{"compound": "a-InGaZnO4 model prepared by cooling at 3 K/ps", "system": "O atom (bonded to 1 In, 1 Ga and 1 Zn; 3.28 Å from the defect) at interstitial H (charge -1; as H on metal; nearest metals In at 1.8 Å, Ga at 1.9 Å, Ga at 2.5 Å, Ga at 2.8 Å and In at 3.8 Å)", "method": "DFT-r2SCAN", "remark": "not checked against measurements; a learned potential made the glass; usually not the lowest form at this charge; includes a lasting rearrangement of the glass; without the cell's charged background, about 0.2 eV higher per unit of positive charge; with the core hole its sign may differ", "initial-state O 1s binding-energy shift (relative to its element's mean in the defect-free film) [eV]": -0.44, "initial-state O 1s binding-energy shift (relative to the same atom without the defect) [eV]": -0.03}